CF2 on unpassivated, bare Ru(10-10), coverage 1.09 per nm², intact
functional: r2SCAN+rVV10
remark: at best metastable, as a reacted form is lower in r2SCAN+rVV10
net Bader charge of the adsorbate: -0.58 e
change in surface work function due to the adsorbate: 0.21 eV

Rh(acac)(CO) adsorbed on Rh(100), acac: acetylacetonate
functional: rev-vdW-DF2
net Bader charge of the adsorbate: -0.75 e
Δφ on adsorption at 1.82 nm² per adsorbate: -0.34 eV
ω_max of the adsorbate (harmonic): 3059 cm⁻¹

CH3CH2O adsorbed on the Mo(110) surface precovered with 10.7 × 10^14 CO/cm², 1.12 nm² cell
functional: rev-vdW-DF2
net Bader charge of the adsorbate: -0.46 e
ΔΦ (after minus before adsorption): -0.43 eV
ω_max of the adsorbate (harmonic): 3096 cm⁻¹

IrF6 adsorbed on Si-terminated IrSi(011) (axes b < a < c) precovered with 3.8 N(CH3)2 per nm², 1.57 nm² cell
functional: rev-vdW-DF2
remark: the layer rearranges into a higher form than its reference, and a lower one may exist
net Bader charge of the adsorbate: -2.13 e
ΔΦ (after minus before adsorption): 1.20 eV
ω_max of the adsorbate (harmonic): 594 cm⁻¹

AlH(CH3)2 adsorbed on the mixed aluminum/cobalt-terminated (110) face of CoAl already covered with 6.6 chlorine atoms per square nanometer, 0.91 nm² cell
functional: rev-vdW-DF2
net Bader charge of the adsorbate: 0.27 e
ΔΦ (after minus before adsorption): -0.05 eV
ω_max of the adsorbate (harmonic): 3029 cm⁻¹

Si-terminated MnP-type RhSi(011) (axes b < a < c) precovered with 20.2 Rh per nm² with adsorbed atomic H, 1.58 nm² cell
functional: rev-vdW-DF2
net Bader charge of the adsorbate: -0.15 e
ΔΦ (after minus before adsorption): 0.00 eV
ω_max of the adsorbate (harmonic): 1155 cm⁻¹

CH3* on Al/Ni-terminated NiAl(110) with Ni* preadsorbed at 22.4 nm⁻², 0.94 nm² cell
functional: rev-vdW-DF2
remark: the surface itself rearranges; the program warned about an electronic state; the layer rearranges into a lower form than its reference
net Bader charge of the adsorbate: -0.23 e
ΔΦ (after minus before adsorption): -0.41 eV
ω_max of the adsorbate (harmonic): 2999 cm⁻¹

Si2H6 on Si-terminated TaSi2(10-12) with 11.8 preadsorbed Si atoms per nm², 1.53 nm² cell
functional: rev-vdW-DF2
net Bader charge of the adsorbate: -0.05 e
ΔΦ (after minus before adsorption): -0.03 eV
ω_max of the adsorbate (harmonic): 2158 cm⁻¹

Si(OEt)4 adsorbed on bare Ta(110), coverage 0.81 per nm², intact
functional: r2SCAN+rVV10
remark: at best metastable, as a reacted form is lower in r2SCAN+rVV10
net Bader charge of the adsorbate: -1.17 e
change in surface work function due to the adsorbate: -1.58 eV

RuCp2 adsorbed on α-cristobalite SiO2(101) with 4.9 Si-H per nm², coverage 0.61 per nm², intact
functional: r2SCAN+rVV10
net Bader charge of the adsorbate: 0.00 e
adsorption-induced vacuum level shift: -0.06 eV

BCl3 on bare Ge(111)-(2×2) featuring adatoms and rest atoms, coverage 0.60 per nm², intact
functional: r2SCAN+rVV10
remark: at best metastable, as a reacted form is lower in r2SCAN+rVV10
net Bader charge of the adsorbate: -0.64 e
adsorption-induced vacuum level shift: 0.71 eV

MoCl5 adsorbed on bare Pt(111), coverage 0.94 per nm², intact
functional: r2SCAN+rVV10
net Bader charge of the adsorbate: -0.37 e
change in surface work function due to the adsorbate: 0.26 eV
adsorbate spin magnetic moment from Hirshfeld partitioning (absolute value): 1.76 μ_B

CCCH2O on Ir(100)
functional: rev-vdW-DF2
net Bader charge of the adsorbate: -0.87 e
Δφ on adsorption at 1.19 nm² per adsorbate: -0.47 eV
ω_max of the adsorbate (harmonic): 2974 cm⁻¹

CCHCHCC* on Al-terminated D0₂₃ (tI16) ZrAl3(110)
functional: rev-vdW-DF2
net Bader charge of the adsorbate: -3.23 e
Δφ on adsorption at 1.47 nm² per adsorbate: -0.19 eV
ω_max of the adsorbate (harmonic): 3054 cm⁻¹

SiHCl3 adsorbed on Si-terminated PtSi(011) (axes b < a < c) precovered with 3.8 PF3 per nm², 1.58 nm² cell
functional: rev-vdW-DF2
remark: the layer has a lower arrangement that the search missed
net Bader charge of the adsorbate: 0.01 e
ΔΦ (after minus before adsorption): 0.22 eV
ω_max of the adsorbate (harmonic): 2239 cm⁻¹

CoCp(CO)2 adsorbed on Si(111), with one CH3 on each top Si atom, coverage 0.87 per nm², intact
functional: r2SCAN+rVV10
net Bader charge of the adsorbate: 0.00 e
adsorption-induced vacuum level shift: -0.38 eV

AlCl3 on the Al/Ir-terminated (110) surface of IrAl at an initial PF3 coverage of 2.9 nm⁻², 1.02 nm² cell
functional: rev-vdW-DF2
net Bader charge of the adsorbate: -0.17 e
ΔΦ (after minus before adsorption): 0.43 eV
ω_max of the adsorbate (harmonic): 510 cm⁻¹

SiH4 on NiSi(111) (Ni/Si termination) precovered by N,N′-dimethylacetamidinate at 1.9 per nm², 1.54 nm² cell, Me-amd: N,N'-dimethylacetamidinate
functional: rev-vdW-DF2
remark: an adsorbed state may be short-lived; the search may have missed a lower arrangement of the layer
net Bader charge of the adsorbate: -0.03 e
ΔΦ (after minus before adsorption): -0.20 eV
ω_max of the adsorbate (harmonic): 2172 cm⁻¹

CoCl2* on Co/Si-terminated CoSi(100) precovered with 20.5 Co*/nm², 1.17 nm² cell
functional: rev-vdW-DF2
remark: it may split as it lands
net Bader charge of the adsorbate: -0.64 e
ΔΦ (after minus before adsorption): -0.02 eV
ω_max of the adsorbate (harmonic): 293 cm⁻¹

HfCp(NH)Cl adsorbed on Hf/N-terminated HfN(100)
functional: rev-vdW-DF2
net Bader charge of the adsorbate: -0.64 e
Δφ on adsorption at 1.03 nm² per adsorbate: 0.15 eV
ω_max of the adsorbate (harmonic): 3437 cm⁻¹

adsorbed Mo(CO)6 on a bare β-Si3N4 (0001) surface, coverage 0.67 per nm², intact
functional: r2SCAN+rVV10
remark: the surface is metastable, as it has a lower form; at best metastable, as a reacted form is lower in r2SCAN+rVV10
net Bader charge of the adsorbate: -0.24 e
adsorption-induced vacuum level shift: -0.14 eV

SiH3CH3 on Si-terminated NiSi2(111) with 15.6 Ni atoms per nm² preadsorbed, 1.15 nm² cell
functional: rev-vdW-DF2
net Bader charge of the adsorbate: -0.01 e
ΔΦ (after minus before adsorption): -0.32 eV
ω_max of the adsorbate (harmonic): 3029 cm⁻¹

CO2 on Si-terminated Mo3Si(110) with 17.0 O atoms per nm² preadsorbed, 1.35 nm² cell
functional: rev-vdW-DF2
remark: the surface itself rearranges; the layer rearranges into a lower form than its reference; an adsorbed state may be short-lived; the layer has a lower arrangement that the search missed; the search may have missed a lower arrangement of the layer; may include a further rebuilding of the surface
net Bader charge of the adsorbate: -0.01 e
ΔΦ (after minus before adsorption): -0.06 eV
ω_max of the adsorbate (harmonic): 2338 cm⁻¹

Sc(Me-amd)Cp2 adsorbed on Al/Sc-terminated Al3Sc(111) precovered with 15.3 Al per nm², 2.03 nm² cell, Me-amd: N,N'-dimethylacetamidinate
functional: rev-vdW-DF2
remark: the surface itself rearranges; the layer rearranges into a higher form than its reference, and a lower one may exist
net Bader charge of the adsorbate: -0.10 e
ΔΦ (after minus before adsorption): -0.70 eV
ω_max of the adsorbate (harmonic): 3154 cm⁻¹

hexafluorobutadiene adsorbed on bare monoclinic HfO2(001), coverage 0.95 per nm², intact
functional: r2SCAN+rVV10
remark: the surface is metastable, as it has a lower form; at best metastable, as a reacted form is lower in r2SCAN+rVV10; a bond of the surface opens
net Bader charge of the adsorbate: -0.16 e
adsorption-induced vacuum level shift: 0.03 eV

adsorbed WF6 on clean ZrN(100), coverage 0.73 per nm², intact
functional: r2SCAN+rVV10
net Bader charge of the adsorbate: -1.82 e
change in surface work function due to the adsorbate: 1.89 eV

CH2CHC adsorbed on Al/Cu-terminated θ-CuAl2(101)
functional: rev-vdW-DF2
net Bader charge of the adsorbate: -2.03 e
Δφ on adsorption at 1.41 nm² per adsorbate: -0.17 eV
ω_max of the adsorbate (harmonic): 3015 cm⁻¹

SiH3(NMe2) adsorbed on bare NiO(100), coverage 0.73 per nm², intact
functional: r2SCAN+rVV10
remark: no Hubbard U
net Bader charge of the adsorbate: 0.34 e
adsorption-induced vacuum level shift: -0.16 eV
adsorbate spin magnetic moment from Hirshfeld partitioning (absolute value): 0.04 μ_B

RuCl2(CO)3 adsorbed on Al-terminated RuAl(100) precovered with 1.9 CH3CH(CH2)CH3 per nm², 1.07 nm² cell
functional: rev-vdW-DF2
remark: it may split as it lands
net Bader charge of the adsorbate: -1.81 e
ΔΦ (after minus before adsorption): 0.75 eV
ω_max of the adsorbate (harmonic): 2022 cm⁻¹

H* on Si-terminated NbSi2(10-12) with O preadsorbed at a coverage of 13.7 nm⁻², 1.53 nm² cell
functional: rev-vdW-DF2
remark: the surface itself rearranges; the layer rearranges into a lower form than its reference; may include a further rebuilding of the surface
net Bader charge of the adsorbate: -0.58 e
ΔΦ (after minus before adsorption): 0.00 eV
ω_max of the adsorbate (harmonic): 1554 cm⁻¹

SiH2(NHtBu)2 adsorbed on fluorinated bixbyite Y2O3(111), with 3.1 bridging F per nm², coverage 0.52 per nm², intact
functional: r2SCAN+rVV10
net Bader charge of the adsorbate: 0.06 e
adsorption-induced vacuum level shift: -0.08 eV

CH3 on Al-terminated Al3Ta(110) with 17.2 F atoms per nm² preadsorbed, 1.4 nm² cell
functional: rev-vdW-DF2
remark: the surface itself rearranges; the layer rearranges into a lower form than its reference; an adsorbed state may be short-lived; the layer has a lower arrangement that the search missed; may include a further rebuilding of the surface; the layer is metastable
net Bader charge of the adsorbate: -0.70 e
ΔΦ (after minus before adsorption): -0.09 eV
ω_max of the adsorbate (harmonic): 3019 cm⁻¹